Computed values

calcium copper fluoride CaCuF6 (R-3, no. 148), -0.8% (0001) biaxial strain by HSE06 hybrid DFT -> strain energy -0.040 meV per atom, average of the two in-plane principal stresses (tension taken as positive) -0.113 GPa
zinc-blende BeS (F-43m, no. 216), +1% (111) biaxial strain by GAM -> strain energy 1.770 meV per atom, average of the two in-plane principal stresses (tension taken as positive) 2.069 GPa
LiAuH2 (R-3m), -3% uniaxial strain along [0001] by mBEEF -> strain energy 3.106 meV per atom, applied uniaxial stress (σ > 0 for tension) -2.893 GPa
Au3NbTe4 (P-43m), -1% biaxial strain in the (110) plane by PET-MAD-S 1.6+D3(BJ) (machine-learned potential) -> strain energy 1.164 meV per atom, average of the two in-plane principal stresses (tension taken as positive) -0.666 GPa
SiO2 (Cc, no. 9), -0.8% (010) biaxial strain by mBEEF -> strain energy 0.873 meV per atom, average of the two in-plane principal stresses (tension taken as positive) -0.673 GPa
indium selenide InSe (C2/m, no. 12), +1.5% (100) biaxial strain by rVV10 (remark: doubtful: it relaxed to a cell whose proportions differ from the given one's by over 8%) -> strain energy 1.954 meV per atom, average of the two in-plane principal stresses (tension taken as positive) 0.730 GPa
Ga5N2As2Sb (R3m), +1% biaxial strain in the (0001) plane by SevenNet-0 (machine-learned potential) -> strain energy 1.226 meV per atom, average of the two in-plane principal stresses (tension taken as positive) 1.004 GPa
Sn5Ge2Si3 (Imm2), -2.4% biaxial strain in the (100) plane, other dimensions held by HISS -> strain energy 17.21 meV per atom, average of the two in-plane principal stresses (tension taken as positive) -4.448 GPa